Relaxed structures from a DFT study of O on P's site at the P core of the 30° Shockley partial in InP (F-43m)

They can include metastable forms and reference structures, such as a clean host or a free molecule. Learned potentials proposed many of the starting structures, and made any amorphous part.

The defect in the dipole's cell (In288OP287, charge +1), relaxed in r2SCAN:
576
Lattice="22.3452 -20.4671 0.9988 21.172 20.4671 -0.9253 0 0 16.707" pbc="T T T"
P 13.009 9.806 -0.407
In 27.543 7.212 -0.256
P 27.507 9.771 -0.257
In 15.439 10.642 -0.275
In 29.902 10.63 -0.34
P 17.878 6.368 -0.228
P 25.135 6.369 -0.196
In 20.302 7.216 -0.192
P 20.281 9.774 -0.207
In 22.695 10.624 -0.202
P 15.471 13.201 -0.249
P 22.703 13.183 -0.162
In 17.895 14.048 -0.171
In 25.108 14.035 -0.197
In 25.209 3.813 -0.136
P 17.972 16.605 -0.076
P 25.146 16.593 -0.113
In 20.395 17.472 -0.055
In 15.571 0.426 0.03
In 22.917 0.412 0.021
O 13.455 -0.083 0.112
In 27.995 -2.98 0.234
In 13.557 -3.369 0.325
P 30.531 -7.226 0.391
P 32.976 -3.737 0.368
In 11.165 -6.612 0.486
In 32.95 -6.315 0.483
P 11.173 -4.069 0.494
P 8.725 -7.289 0.622
In 6.361 -3.006 0.739
In 35.418 -2.924 0.849
P 6.478 -0.442 0.86
In 4.12 0.467 0.992
P 42.976 -0.437 1.101
In 40.577 0.426 1.169
P 4.429 3.004 1.245
P 35.622 -0.392 1.281
In 6.875 3.837 1.3
P 6.931 6.391 1.42
In 35.927 3.882 1.519
P 10.075 -0.652 1.631
P 35.969 6.436 1.559
In 9.365 7.212 1.62
P 11.92 2.914 1.678
P 33.521 3.126 1.69
In 31.141 7.278 1.703
P 31.125 9.827 1.732
In 11.797 10.683 1.665
In 14.307 3.865 1.849
P 14.246 6.409 1.764
P 28.756 6.382 1.827
P 16.657 9.794 1.823
In 26.308 10.622 1.84
In 28.82 3.821 1.887
P 21.514 6.369 1.902
In 16.676 7.239 1.851
In 23.928 7.217 1.892
P 23.9 9.775 1.883
In 19.078 10.637 1.88
P 19.097 13.195 1.92
P 26.306 13.181 1.877
In 21.511 14.047 1.936
P 31.259 -0.452 1.977
In 12.368 0.402 1.96
P 19.158 2.971 1.95
P 26.418 2.966 1.955
In 21.581 3.813 1.966
P 21.576 16.605 2.029
In 23.986 17.471 2.001
P 16.811 -0.437 2.123
P 24.155 -0.444 2.104
In 19.254 0.423 2.09
In 26.562 0.412 2.069
P 19.537 -17.481 2.299
In 21.944 -16.619 2.251
P 22.009 -14.061 2.337
In 24.424 -13.21 2.342
In 21.998 -6.394 2.34
P 21.924 -3.838 2.265
In 17.117 -2.975 2.293
In 24.34 -2.993 2.269
In 33.507 0.658 2.332
In 17.2 -13.197 2.399
P 24.447 -10.651 2.373
P 17.201 -10.639 2.429
In 19.612 -9.799 2.378
In 26.868 -9.806 2.417
P 19.584 -7.24 2.361
P 26.856 -7.247 2.385
P 29.231 -3.838 2.356
In 31.652 -2.949 2.393
In 14.754 -6.454 2.465
In 29.28 -6.394 2.46
P 14.729 -3.867 2.465
In 9.966 -3.1 2.515
P 31.731 -10.682 2.562
In 12.37 -9.836 2.569
P 12.35 -7.277 2.614
P 34.165 -7.211 2.6
In 7.531 -6.439 2.725
In 36.601 -6.393 2.828
P 7.566 -3.883 2.782
In 7.871 0.436 2.814
P 36.662 -3.835 2.919
In 39.11 -3.004 3.018
P 3.007 -0.437 3.091
P 39.377 -0.456 3.238
In 0.609 0.436 3.156
In 36.983 0.374 3.351
P 8.155 2.932 3.373
P 37.102 2.959 3.572
In 10.616 3.699 3.731
P 10.598 6.289 3.718
In 34.772 7.26 3.665
In 32.376 3.982 3.805
P 32.341 6.512 3.795
In 13.001 7.226 3.838
P 13.007 9.795 3.772
In 29.92 10.648 3.833
In 27.55 7.23 3.916
P 27.52 9.788 3.919
In 15.434 10.643 3.902
P 15.458 13.205 3.929
P 15.525 2.978 3.967
P 30.03 2.966 3.963
In 17.95 3.828 4.03
In 25.208 3.817 4.035
P 17.888 6.381 3.952
P 25.144 6.374 3.977
In 20.309 7.226 3.987
P 20.287 9.783 3.969
In 22.701 10.633 3.975
P 22.717 13.193 4.014
In 17.884 14.046 4.01
In 25.124 14.05 3.98
In 30.115 0.386 4.104
P 22.8 2.968 4.06
P 17.95 16.603 4.112
P 25.196 16.614 4.062
In 20.37 17.468 4.125
P 27.721 -0.453 4.194
P 20.521 -0.433 4.17
In 15.668 0.435 4.246
In 22.933 0.416 4.17
P 23.144 -17.473 4.336
In 25.563 -16.612 4.34
In 20.714 -2.981 4.343
P 13.24 -0.432 4.28
In 18.321 -16.629 4.397
P 25.635 -14.055 4.434
In 20.798 -13.211 4.431
P 23.207 -7.243 4.437
In 18.381 -6.393 4.449
P 18.31 -3.836 4.38
P 25.559 -3.846 4.377
In 27.981 -2.994 4.418
P 18.39 -14.064 4.475
In 28.058 -13.208 4.499
P 20.813 -10.649 4.465
P 28.094 -10.646 4.517
In 16.001 -9.812 4.532
In 23.228 -9.801 4.458
P 15.98 -7.254 4.537
In 25.628 -6.401 4.462
P 32.99 -3.725 4.543
In 13.462 -2.973 4.506
P 13.6 -10.66 4.624
In 30.522 -9.794 4.631
P 30.534 -7.221 4.568
In 11.11 -6.373 4.682
In 32.954 -6.307 4.659
P 11.06 -3.777 4.708
P 8.73 -7.262 4.801
In 6.435 -2.996 4.913
In 35.459 -2.966 5.02
P 6.762 -0.44 4.996
In 4.308 0.429 5.135
In 33.59 0.651 5.132
P 42.899 -0.44 5.286
In 40.504 0.429 5.37
P 4.459 2.982 5.411
P 35.841 -0.468 5.484
In 6.895 3.818 5.463
P 6.941 6.378 5.581
In 35.953 3.891 5.677
P 35.977 6.442 5.741
In 9.374 7.196 5.778
In 11.796 10.681 5.84
P 11.852 2.888 5.922
P 33.564 3.103 5.862
P 14.232 6.368 5.944
In 31.135 7.29 5.902
P 31.125 9.836 5.913
In 14.282 3.807 6.033
In 28.807 3.826 6.029
P 28.751 6.387 5.999
In 16.66 7.226 6.027
P 16.65 9.784 5.997
In 26.308 10.617 6.016
P 19.187 2.98 6.126
P 26.408 2.968 6.128
In 21.6 3.825 6.144
P 21.525 6.378 6.079
In 23.937 7.22 6.066
P 23.901 9.776 6.059
In 19.073 10.631 6.055
P 19.097 13.189 6.092
P 26.297 13.173 6.06
In 21.51 14.046 6.107
P 31.461 -0.38 6.18
P 21.578 16.605 6.194
In 23.986 17.479 6.159
P 16.965 -0.431 6.284
P 24.12 -0.444 6.286
In 19.36 0.432 6.264
In 26.518 0.413 6.263
In 21.929 -16.616 6.429
P 21.915 -3.835 6.446
In 24.331 -2.992 6.449
P 19.52 -17.478 6.476
P 22.004 -14.057 6.514
In 24.418 -13.199 6.519
P 24.447 -10.641 6.549
P 19.578 -7.234 6.545
In 21.992 -6.391 6.52
P 14.711 -3.853 6.544
P 29.256 -3.814 6.53
In 17.102 -2.982 6.46
In 12.109 0.406 6.531
In 17.207 -13.193 6.577
P 17.204 -10.636 6.618
In 19.612 -9.792 6.558
In 26.87 -9.796 6.596
P 26.865 -7.235 6.562
In 14.752 -6.412 6.615
In 29.291 -6.377 6.636
In 31.68 -2.904 6.569
P 31.735 -10.694 6.732
In 12.372 -9.836 6.705
P 12.36 -7.284 6.703
P 34.162 -7.213 6.776
In 7.523 -6.455 6.909
In 9.918 -3.099 6.931
In 36.597 -6.397 7.017
P 7.526 -3.907 7.002
P 36.65 -3.84 7.127
In 39.09 -2.99 7.207
P 3.019 -0.426 7.188
In 7.688 0.447 7.235
In 0.619 0.437 7.277
P 39.321 -0.438 7.46
In 36.925 0.453 7.605
P 8.097 2.964 7.581
P 9.943 -0.625 7.743
P 37.103 3.009 7.762
In 34.759 7.273 7.841
In 10.563 3.742 7.941
P 10.582 6.319 7.906
P 13.007 9.795 7.947
In 32.361 3.897 7.953
P 32.35 6.453 7.961
In 12.999 7.225 8.01
In 29.905 10.635 8.013
P 15.556 2.984 8.142
P 29.992 2.999 8.128
P 17.895 6.393 8.126
In 27.546 7.214 8.098
P 20.285 9.785 8.147
P 27.511 9.771 8.097
In 15.436 10.638 8.078
P 15.469 13.197 8.105
In 30.163 0.451 8.209
P 22.806 2.968 8.243
In 17.971 3.844 8.197
In 25.214 3.817 8.217
P 25.14 6.372 8.157
In 20.315 7.232 8.161
In 22.698 10.629 8.151
P 22.699 13.185 8.192
In 17.893 14.046 8.183
In 25.103 14.034 8.156
P 25.13 16.59 8.241
P 27.763 -0.434 8.341
P 17.97 16.604 8.277
In 20.393 17.472 8.3
P 20.527 -0.43 8.39
In 22.935 0.415 8.374
In 15.852 0.454 8.386
P 23.147 -17.474 8.501
In 25.568 -16.613 8.498
In 20.701 -2.98 8.524
P 13.515 -0.472 8.494
In 18.333 -16.619 8.583
P 25.638 -14.056 8.598
In 20.801 -13.204 8.611
P 20.818 -10.644 8.642
In 23.232 -9.795 8.636
P 23.211 -7.236 8.613
In 18.363 -6.388 8.631
In 25.632 -6.391 8.637
P 18.292 -3.83 8.562
P 25.568 -3.834 8.551
In 27.991 -2.977 8.586
P 18.394 -14.056 8.656
In 28.065 -13.22 8.665
P 28.095 -10.656 8.689
In 15.982 -9.796 8.708
P 15.953 -7.235 8.706
P 30.531 -7.231 8.743
P 32.976 -3.737 8.721
In 13.544 -3.028 8.652
P 13.574 -10.634 8.801
In 30.522 -9.805 8.801
In 11.171 -6.575 8.839
In 32.95 -6.316 8.836
P 11.229 -4.058 8.849
P 8.735 -7.288 8.975
In 6.343 -3.006 9.095
In 35.419 -2.924 9.202
P 6.402 -0.443 9.23
In 4.067 0.471 9.35
P 42.975 -0.437 9.456
In 40.577 0.425 9.522
P 35.623 -0.392 9.634
P 4.415 3.005 9.6
In 6.863 3.838 9.659
P 6.926 6.392 9.774
In 35.927 3.883 9.872
P 35.969 6.436 9.913
P 9.985 -0.638 9.989
P 33.521 3.126 10.043
In 9.364 7.204 9.97
In 11.796 10.681 10.015
P 11.901 2.923 10.076
P 14.246 6.391 10.116
In 31.142 7.279 10.056
P 31.127 9.828 10.085
In 14.308 3.838 10.197
In 28.82 3.821 10.242
P 28.757 6.383 10.181
In 16.671 7.238 10.204
In 23.935 7.222 10.246
P 16.655 9.793 10.177
P 23.902 9.779 10.236
In 19.076 10.637 10.235
In 26.31 10.622 10.192
P 26.304 13.18 10.229
P 31.257 -0.451 10.329
P 19.18 2.98 10.306
P 26.418 2.967 10.311
In 21.595 3.825 10.321
P 21.523 6.379 10.256
P 19.095 13.195 10.274
In 21.509 14.047 10.29
In 26.558 0.413 10.427
P 21.572 16.605 10.385
In 23.981 17.471 10.357
P 16.943 -0.422 10.532
P 24.15 -0.439 10.472
In 12.243 0.42 10.528
In 19.345 0.434 10.486
In 21.942 -16.619 10.604
P 21.92 -3.833 10.62
In 24.337 -2.99 10.624
P 19.536 -17.481 10.652
P 22.009 -14.06 10.689
In 24.425 -13.21 10.694
P 24.447 -10.65 10.725
In 19.61 -9.792 10.732
P 19.579 -7.233 10.716
P 26.855 -7.246 10.736
In 21.994 -6.389 10.695
P 29.229 -3.837 10.707
In 17.102 -2.973 10.652
In 31.65 -2.948 10.745
In 33.506 0.658 10.683
In 17.199 -13.192 10.754
P 17.2 -10.633 10.785
In 26.868 -9.805 10.768
In 14.745 -6.402 10.802
In 29.279 -6.394 10.81
P 14.707 -3.84 10.768
In 9.953 -3.106 10.819
P 31.732 -10.688 10.914
In 12.372 -9.831 10.919
P 12.357 -7.277 10.96
P 34.165 -7.213 10.952
In 7.529 -6.441 11.069
P 7.558 -3.888 11.131
In 36.6 -6.394 11.181
In 7.832 0.431 11.158
P 36.662 -3.835 11.273
In 39.11 -3.005 11.373
P 2.993 -0.437 11.463
In 0.599 0.436 11.519
P 39.379 -0.456 11.593
In 36.984 0.374 11.704
P 8.143 2.93 11.73
P 37.102 2.96 11.925
In 34.773 7.262 12.019
In 10.598 3.72 12.102
P 10.59 6.305 12.085
P 32.342 6.513 12.149
P 13.007 9.797 12.124
In 32.377 3.983 12.159
In 13 7.227 12.182
In 29.92 10.648 12.184
P 15.524 2.979 12.324
P 30.031 2.967 12.317
P 17.888 6.381 12.304
P 25.145 6.375 12.333
In 20.309 7.226 12.339
In 27.55 7.23 12.271
P 20.288 9.783 12.323
P 27.52 9.788 12.272
In 15.434 10.644 12.256
In 22.701 10.634 12.328
P 15.459 13.206 12.283
In 25.126 14.051 12.332
P 22.802 2.968 12.419
In 17.95 3.828 12.375
In 25.209 3.818 12.392
P 22.718 13.194 12.367
In 17.884 14.046 12.365
P 25.199 16.614 12.416
P 27.722 -0.453 12.55
In 30.116 0.387 12.458
P 17.95 16.603 12.468
In 20.371 17.467 12.483
P 20.529 -0.432 12.589
In 15.671 0.436 12.578
In 22.94 0.417 12.553
P 23.139 -17.473 12.691
In 18.321 -16.629 12.75
In 25.557 -16.61 12.695
P 18.309 -3.833 12.738
P 25.559 -3.846 12.73
In 20.716 -2.982 12.703
P 18.391 -14.064 12.828
P 25.633 -14.054 12.788
In 20.799 -13.211 12.784
P 20.814 -10.649 12.817
In 23.229 -9.801 12.81
P 23.207 -7.243 12.789
In 18.38 -6.391 12.809
In 25.628 -6.401 12.815
In 13.458 -2.967 12.811
In 27.981 -2.994 12.771
P 13.241 -0.419 12.8
In 28.055 -13.205 12.853
P 28.093 -10.644 12.869
In 15.998 -9.8 12.885
P 15.972 -7.237 12.875
P 30.534 -7.219 12.919
P 32.99 -3.724 12.894
P 13.6 -10.658 12.976
In 30.521 -9.791 12.979
In 11.11 -6.378 13.015
In 32.954 -6.307 13.01
P 11.062 -3.783 13.022
P 8.73 -7.263 13.148
In 6.439 -2.996 13.261
In 35.459 -2.966 13.373
P 6.773 -0.439 13.361
In 4.317 0.429 13.497
In 33.592 0.651 13.484
P 42.899 -0.44 13.652
In 40.504 0.429 13.728
P 35.842 -0.468 13.837
P 4.457 2.984 13.765
In 6.89 3.823 13.812
P 6.937 6.383 13.936
In 35.953 3.891 14.031
P 35.977 6.442 14.095
In 9.365 7.218 14.133
P 33.564 3.103 14.215
In 11.796 10.686 14.19
P 11.866 2.873 14.293
P 14.232 6.384 14.293
In 31.135 7.29 14.255
P 31.124 9.837 14.266
In 14.266 3.831 14.374
In 28.808 3.827 14.384
P 21.518 6.37 14.432
P 28.752 6.388 14.353
In 16.663 7.227 14.379
In 23.932 7.216 14.42
P 16.652 9.785 14.351
P 23.9 9.774 14.413
In 19.075 10.631 14.41
In 26.308 10.618 14.368
P 19.099 13.189 14.446
P 26.302 13.176 14.412
P 31.464 -0.381 14.533
P 19.168 2.972 14.48
P 26.409 2.967 14.484
In 21.588 3.815 14.498
In 21.514 14.046 14.461
P 21.584 16.605 14.549
In 23.993 17.479 14.513
In 26.526 0.413 14.624
P 16.852 -0.433 14.692
P 24.13 -0.447 14.656
In 19.285 0.426 14.654
P 19.519 -17.478 14.83
In 21.929 -16.616 14.784
P 21.92 -3.84 14.801
In 17.124 -2.972 14.82
In 24.336 -2.996 14.805
P 22.004 -14.057 14.868
In 17.207 -13.193 14.929
In 24.418 -13.2 14.874
P 24.448 -10.642 14.902
In 19.614 -9.797 14.911
In 26.871 -9.796 14.949
P 19.582 -7.239 14.898
P 26.866 -7.235 14.914
In 21.996 -6.396 14.875
P 14.714 -3.832 14.873
P 29.258 -3.815 14.882
In 31.681 -2.905 14.922
P 17.203 -10.635 14.966
In 14.753 -6.433 14.963
In 29.292 -6.377 14.988
P 31.731 -10.678 15.086
In 12.373 -9.84 15.057
P 12.355 -7.281 15.05
P 34.162 -7.21 15.128
In 12.229 0.421 15.075
In 9.938 -3.097 15.227
In 7.528 -6.451 15.254
In 36.598 -6.395 15.371
P 7.545 -3.898 15.351
P 36.65 -3.839 15.48
In 39.09 -2.99 15.561
P 3.037 -0.427 15.553
In 0.632 0.437 15.638
In 7.766 0.461 15.57
P 39.318 -0.438 15.816
P 8.118 2.979 15.926
In 36.923 0.453 15.959
P 10.043 -0.639 16.104
P 37.103 3.009 16.115
In 34.759 7.272 16.195
In 10.579 3.78 16.276
In 32.363 3.897 16.307
P 10.582 6.346 16.257
P 32.35 6.453 16.315
In 13.002 7.239 16.361
P 15.502 2.97 16.489
P 29.994 2.999 16.482
In 17.939 3.812 16.549
In 30.17 0.451 16.563
P 22.798 2.964 16.597
P 20.502 -0.438 16.744
P 27.773 -0.436 16.695
P 23.15 -17.474 16.856
In 18.334 -16.62 16.937
In 25.571 -16.614 16.854
P 18.296 -3.841 16.915
P 25.573 -3.838 16.905
In 20.706 -2.987 16.878
P 18.395 -14.057 17.008
P 25.637 -14.057 16.954
In 20.802 -13.207 16.965
In 28.064 -13.218 17.021
P 28.094 -10.655 17.044
P 20.82 -10.647 16.995
In 23.234 -9.799 16.99
P 23.216 -7.241 16.966
In 18.369 -6.4 16.985
In 25.636 -6.395 16.991
In 15.984 -9.807 17.059
P 15.955 -7.24 17.058
P 13.573 -10.633 17.155
In 30.52 -9.798 17.158
